DFT results

Mo4Ni3 (P6/mmm, No. 191) by DFT-PBEsol => density of states within about 0.4 eV of the Fermi level 1.133 states/eV per atom, shear modulus (Hill average) 103.5 GPa, Young's modulus (Hill average) 275.6 GPa, elastic constant C11 407.9 GPa, elastic constant C12 247.6 GPa, elastic constant C13 146.2 GPa
(010)-oriented Hg2Zn3Se4Te surface (R3m, No. 160), 8.4 Å slab by MS-B86bl (remark: doubtful: it includes the strain energy of another functional's geometry) => surface energy 0.10 J/m²
(100)-oriented CsGaH4 surface (Pnma, No. 62), 9.9 Å slab by hybrid DFT (HSE06) (remark: doubtful: the cells may differ in a second way, such as a distortion that only some of them made, so their differences needn't come from the stated change) => computed smallest direct gap 5.790 eV
Fe3Si (P4/mmm, No. 123), neutral Fe antisite on the Si site, 32-atom host supercell by optPBE-vdW => density of states within about 0.4 eV of the Fermi level 0.876 states/eV per atom, spin polarisation near the Fermi level 19.37 %, net spin moment of the cell 35.45 μB, largest spin moment on one atom 2.484 μB
(10-11)-oriented IrCo surface (R-3m, No. 166), 9.1 Å slab by HSE12 (remark: doubtful: it includes the strain energy of another functional's geometry) => surface energy 2.19 J/m²
MgSn4ZnO6 (Cm) by SevenNet-l3i5+D3(BJ) (machine-learned potential) => lowest optical phonon at the zone centre (negative if imaginary) 51.29 cm⁻¹
TiCrP8 (C2, No. 5) by DFT-PBEsol => net moment 0.03 μB per atom
(101)-oriented Na2PdH4 surface (I4/mmm, No. 139), 12.3 Å slab by HISS => computed smallest direct gap 4.257 eV
(010)-oriented Ga6PAs5 surface (Cm, No. 8), 17.9 Å slab by PET-OMat-S+D3(BJ) (machine-learned potential) => surface energy 0.81 J/m²
ordered MgSe0.5Te0.5 (P4/mmm, No. 123) by r2SCAN+D4 => computed widest gap near the Fermi level 1.323 eV, computed gap between filled and empty levels 1.323 eV
HfZrMoN3 (P63mc), W substituting for Mo, 1 in 8 by vdW-DF => density of states within about 0.4 eV of the Fermi level 0.460 states/eV per atom
TiCu2 (Fd-3m, No. 227), substitutional Sc on the Ti site, 1 of 8 replaced by DFT (r2SCAN) => density of states within about 0.4 eV of the Fermi level 0.828 states/eV per atom, spin polarisation near the Fermi level 19.70 %, net spin moment of the cell 14.13 μB, largest spin moment on one atom 1.452 μB
Sr2MnCu3As4 (P-4m2, No. 115) by SevenNet-0 (machine-learned potential) (remark: not the ground state) => shear modulus (Hill average) 19.44 GPa, Young's modulus (Hill average) 53.23 GPa, elastic constant C11 88.28 GPa, elastic constant C12 51.85 GPa, elastic constant C13 56.61 GPa, elastic constant C33 107.9 GPa
ordered AlP0.125As0.875 (R3, No. 146) by DFT (LDA) => computed widest gap near the Fermi level 0.375 eV, computed gap between filled and empty levels 0.375 eV
Zr2Si2TeSe (P4mm, No. 99), substitutional In on the Si site, 1 of 8 replaced by hybrid DFT (HSE06) => density of states within about 0.4 eV of the Fermi level 0.195 states/eV per atom
Ru3CoRh2Al6 (Cmmm), Ir substituting for Co, 1 in 4 by hybrid DFT (HSE06) => density of states within about 0.4 eV of the Fermi level 0.268 states/eV per atom
V3Au2 (I4/mmm), neutral Au vacancy, 25-atom cell, Au-rich by MS0 (remark: doubtful: it includes the strain energy of another functional's geometry) => defect formation energy 1.80 eV
(100)-oriented MoPd2 surface (Cmcm, No. 63), 4.1 Å slab by r2SCAN+SOC => density of states within about 0.2 eV of the Fermi level 1.235 states/eV per atom
Ir3SeSTe4 (Cm) by SevenNet-l3i5 (machine-learned potential) => energy of formation -0.29 eV per atom
GdPt2In, (10-10) surface slab, thickness: approx. 8 Å by hybrid DFT (HSE06) => density of states within about 0.2 eV of the Fermi level 0.391 states/eV per atom, spin polarisation near the Fermi level -0.10 %, largest spin moment on one atom 7.101 μB
Mg2CdHgTe4 (I-4, No. 82), neutral Te self-interstitial, 32-atom cell, chemical potentials of the pure elements by PET-OMat-S (machine-learned potential) => defect formation energy 1.20 eV
TiPdTe4 (P-3m1, No. 164), substitutional Pb on the Ti site, 1 of 4 replaced by hybrid DFT (HSE06) (remark: doubtful: it includes the strain energy of another functional's geometry) => substitution energy 2.10 eV
AuInTe4 (P-1) by DFT (r2SCAN) => lattice constant a 4.313 Å, lattice constant b 6.883 Å, lattice constant c 7.274 Å, density 7.530 g/cm³, mean distance to the nearest neighbour 2.758 Å, mean distance from Au to its 6 nearest neighbours 2.966 Å
Pd2AuSn4 (R-3m, No. 166) by DFT-PBEsol => volume 21.6 Å³ per atom